Calculated properties

* free-standing (110) slab of tetragonal (P42/nmc) Hf0.5Zr0.5O2 with 6 cation layers, Miller indices referred to a 3.6 × 3.6 × 5.2 Å cell, alternating Hf and Zr planes, 2 HF adsorbed per 26 Å² cell on each surface: LDA on r2SCAN+rVV10 geometries (remark: not checked against measurements) bulk energy difference ΔE, parent phase minus monoclinic (P21/c) phase 84.7 meV per cation
* freestanding ZrO2 membrane with (001) faces and 2 cation layers, derived from the polar oIII polymorph (Pca2_1), 2 × (2 F in place of one O) on each side of the 27 Å² cell, polar c-axis, sides named by the as-cut polarization direction: LDA on r2SCAN+rVV10 geometries (remark: not checked against measurements) bulk energy difference ΔE, parent phase minus monoclinic (P21/c) phase 40.1 meV per cation
* freestanding HfO2 membrane with (011) faces and 8 cation layers, derived from the polar oIII polymorph (Pca2_1), P ∥ c, 2 × (O → 2 F) per face, 37 Å² cell: LDA on r2SCAN+rVV10 geometries (remark: not checked against measurements) bulk energy difference ΔE, parent phase minus monoclinic (P21/c) phase 48.6 meV per cation, vacuum level on the side the polarization points toward minus that on the opposite side -1.73 eV